DFT-PBEsol predicts that a (111) slab of cubic GdPt3 (Pm-3m) (thickness t = 11.8 Å) has a magnetization M of 1.76 μB/atom.